DFT results

crystal; symmetry; case; method; result; measured
Cs₂YAgF₆; Fm-3m; (110) biaxial strain, ε = +3%; DFT (r2SCAN); "lowest zone-center optical phonon frequency (negative if imaginary) 28.64 1/cm; mean high-frequency relative permittivity 2.366; static refractive index n(0) averaged over directions 1.538"; -
GaS; -; 2D form; DFT (PBEsol); lowest zone-center optical phonon frequency (negative if imaginary) 67.51 1/cm; -
ordered AlSb₀.₂₅As₀.₅P₀.₂₅; P-42m; -; GFN1-xTB (tight binding); lowest zone-center optical phonon frequency (negative if imaginary) 28.30 1/cm; -
GeBi2Te4; I-4m2; -; DFT (LDA); lowest zone-center optical phonon frequency (negative if imaginary) -85.44 1/cm; -
cubic AlP; -; -4.5% axial strain along [110] at fixed cross-section; DFT (PBEsol); "lowest zone-center optical phonon frequency (negative if imaginary) 456.4 1/cm; mean high-frequency relative permittivity 8.303; static refractive index n(0) averaged over directions 2.881"; "unstrained AlP (F-43m): electronic permittivity = 7.5 (300 K); unstrained AlP (zincblende, F-43m): refractive index = 3 (300 K)"
NaAgClBr; R3m; (0001) biaxial strain, ε = +1%; MACE-MPA-0 (machine-learned potential); lowest zone-center optical phonon frequency (negative if imaginary) 42.68 1/cm; -
CoAl₃; Pm-3m; uniaxially strained by +3% along [111]; DFT (PBE); lowest zone-center optical phonon frequency (negative if imaginary) 99.81 1/cm; -
ordered Cd₀.₅Zn₀.₅S₀.₅Se₀.₅; R3m; (0001) biaxial strain, ε = -0.5%; Stillinger-Weber (force field); lowest zone-center optical phonon frequency (negative if imaginary) 93.79 1/cm; -